An O atom (bonded to 1 In, 1 Ga and 1 Zn; to 1 In, 1 Ga and 2 Zn without the defect; 2.56 Å from the defect) at interstitial H (charge -1; as a hydroxyl; nearest metals Zn at 2.4 Å, Zn at 2.5 Å, In at 2.6 Å, Zn at 3.0 Å and Ga at 3.4 Å) in amorphous InGaZnO4 was studied in HSE06 on r²SCAN geometries (remark: such values missed their lab check; a learned potential made the glass; metals trap two of the electrons, and in HSE06 such forms are almost never as stable as charge +1), where its quadrupole coupling C_Q of ¹⁷O equals 5.65 MHz.